Calculated properties

interstitial O atom in the vicinity of the a-HfO2/a-InGaZn4O7 interface, z = 1.2 Å into a-HfO2 (z = 0 at interface 1), nearest bonded atoms 2 O at q = +2, 2 Hf and 1 Zn at q = -2
functional: HISS
remark: one site in one model; the defect moves or rebonds away from this site; the same calculation in HSE06 missed its lab check
effective correlation energy U (charge 0): 2.08 eV

am-InGaZnO4, O atom (bonded to 2 In and 1 Ga; 3.86 Å from the defect) at an O vacancy (charge +2; the missing O was bonded to 1 In, 1 Ga and 2 Zn; nearest metals Zn at 2.2 Å, Zn at 2.4 Å, In at 2.4 Å, Ga at 3.0 Å and In at 3.6 Å)
functional: r2SCAN meta-GGA
remark: such values missed their lab check; a learned potential made the glass; includes a lasting rearrangement of the glass
quadrupole coupling C_Q of ¹⁷O: 4.88 MHz
field-gradient asymmetry η: 0.20

Si/C co-substituted wurtzite AlN (4.17% of cation sites Si, 4.17% of anion sites C), σ = 0, monodomain, single SQS configuration, Al46Si2C2N46
functional: r2SCAN meta-GGA
remark: not checked against measurements
piezoelectric constant e33: 1.47 C/m²
piezoelectric constant e31: -0.57 C/m²
piezoelectric constant e15: -0.29 C/m²
piezoelectric constant e31,f of a clamped film: -0.97 C/m²

monoclinic HfZrO4 (space group No. 7), H_{i}-O_{i} pair, polar orthorhombic phase, Hf and Zr in alternate (001) planes, charge -3, C1 symmetry, local vibrational mode: the 3rd highest of 4
functional: PBEsol at r2SCAN's lattice
harmonic wavenumber (96-site cell, one k-point): 974 cm-1

gas-phase bond cleavage in O2CH⁻ yielding HCO + O⁻, parent molecule: the neutral radical of the formato ligand
functional: ωB97M-V//ωB97X-D3(BJ)
remark: not checked against measurements
dissociation energy at 0 K: 6.30 eV

amorphous Si3N4 with 4.3 NH2 and 4.3 NH per nm², bis(ethylcyclopentadienyl)ruthenium adsorbed on a full inhibitor layer of butyltrihydroxysilane (bound by Si(nBu)(OH)3 + NH2* → SiC4H11O3* + NH3; 3.4 per nm²), less one molecule per cell,, 1.16 nm² cell
functional: optB88-vdW//r2SCAN+rVV10
remark: not checked against measurements; one patch of a glass that a learned potential made; the reference layer relaxed to a lower form; the slab has a lower form
molecular adsorption energy (negative if bound): -1.63 eV

unmodified copper (100), ordered monolayer of the carboxylic acid C19H38O2 (R-COOH → RCOO* + ½ H2, R = octadecyl), grafting density 3.94 molecules/nm², 1 per simulation cell
functional: rev-vdW-DF2
remark: this kind of calculation missed its lab check; such tilts were far too large
tilt of the tails from the surface normal: 47 degrees

SiH3 on Ni-terminated delta-Ni2Si(100), cell setting b < a < c, periodic surface cell of 1.05 square nanometres
functional: optB88-vdW//rev-vdW-DF2
remark: not checked against measurements
mean formation energy per adsorbate (1.0 per nm², against SiH4(g) and H2(g)): -1.64 eV
mean formation energy per adsorbate (1.9 per nm², against SiH4(g) and H2(g)): -1.65 eV
mean formation energy per adsorbate (2.9 per nm², against SiH4(g) and H2(g)): -1.38 eV
mean formation energy per adsorbate (3.8 per nm², against SiH4(g) and H2(g)): -1.25 eV
mean formation energy per adsorbate (4.8 per nm², against SiH4(g) and H2(g)): -1.15 eV
mean formation energy per adsorbate (5.7 per nm², against SiH4(g) and H2(g)): -0.96 eV